According to r²SCAN, Ti₂AuAl₂ (P4/mbm) has a shear modulus of 85.2 GPa, a Young's modulus of 209 GPa, a Poisson ratio of 0.22, a density of 6.93 g/cm³, a hydrostatic bulk modulus of 124 GPa and a universal anisotropy index of 0.29.
At the r²SCAN level, Zr₆CuZn (Pm3̄) shows a shear modulus of 44.9 GPa, a Young's modulus of 117 GPa, a Poisson ratio of 0.31, a density of 6.90 g/cm³, a hydrostatic bulk modulus of 102 GPa and a universal anisotropy index of 0.46.
According to r²SCAN, Ba₂IrPtAl₄ (Amm2) has a shear modulus of 30.9 GPa, a Young's modulus of 79.8 GPa, a Poisson ratio of 0.29, a density of 6.58 g/cm³, a hydrostatic bulk modulus of 60.8 GPa and a universal anisotropy index of 1.7.
At the r²SCAN level, V4Rh5In (P4/mmm) shows a shear modulus of 95.3 GPa, a Young's modulus of 249 GPa, a Poisson ratio of 0.31, a density of 9.73 g/cm³, a hydrostatic bulk modulus of 214 GPa and a universal anisotropy index of 0.66.